formula & system & theory & remark & Bader charge of the attacked Si [e] & Bader charge of the leaving Si [e] \\
\hline
a-SiC:H with 42 at.% H (modeled as Si₄₀C₄₄H₆₀) & reaction Si-Si + CH3OH → Si-OCH3 + H-Si of one molecule with one Si-Si bond, at one 2.4 Å bond picked for a low transition state and for a low product, with the attacked Si bonded to 3 C and 1 Si, and the leaving Si to 3 C and 1 Si at angles of 96°, 101° and 118° to the bond, before the molecule comes & r²SCAN+rVV10 & the glass is a bond-switching model & 2.12 & 2.00 \\